Simulation summary

* K2NiF4-type SnBa₂O₄, ε_[001] = -0.5%, uniaxial: DFT-PBEsol strain energy per atom 0.228 meV per atom, uniaxial stress (+ tensile, − compressive) -0.822 GPa
* antiperovskite PdCo₃N: DFT-HSE06 formation enthalpy -0.19 eV per atom
* RbLi2SeCl (I4mm): DFT-PBEsol atomic volume 23.6 A^3/atom
* SnCdPAs (I2₁2₁2₁), under biaxial strain of -2% in the (100) plane: DFT-PBEsol strain energy per atom 5.135 meV per atom, mean in-plane normal stress in the tension-positive convention -1.583 GPa
* BaSrGe (F-43m): DFT (LDA) bulk elastic modulus 26 GPa
* α-Ta₂C: DFT (LDA) DOS near E_F (about ±0.2 eV) 0.245 states/eV per atom
* yttrium scandium oxide Y₃Sc₅O₄ (C2): HSEsol atomic volume 16.8 A^3/atom
* lithium titanium tin nitride Li₄TiSnN₄ (C2/m): HSEsol (remark: doubtful: it includes the strain energy of another functional's geometry) ΔE_mix vs. P-3m1 Li₂TiN₂ and P-3m1 Li₂SnN₂ 61.72 meV per atom